Formula  Space group  System  experimental value  Functional  Heat of formation [eV/atom]
Cr8O21  P-1  -  formation enthalpy -4677.7 kJ/mol (298 K)  r2SCAN+U  -1.69
aragonite CaCO3  -  -  formation enthalpy -1207 kJ/mol (orthorhombic)  r2SCAN+rVV10  -2.48
I-Cu2MoS4  -  -  -  r2SCAN+D4  -0.53
Sr3Ta2O7  I4/mmm  -  -  hybrid DFT (HSE06)  -2.88
WNi2  Immm  -  -  revTPSS  -0.09
MnSb3  Im-3  -  -  DFT (r2SCAN)  -0.06
skutterudite RhP3  -  nonmagnetic calculation  -  DFT (r2SCAN)  -0.67
SrCoSi  P4/nmm  no spin  -  DFT (r2SCAN)  -0.42
AgZn2InTe4  I-42m  -  -  r2SCAN+rVV10  -0.42
AuAl15Bi8As8  C2  -  -  r2SCAN+rVV10  -0.21
BaTiN2  P21/c  -  -  DFT (r2SCAN)  -1.51
Pd3Ge  I4/mcm  -  -  DFT (r2SCAN)  -0.42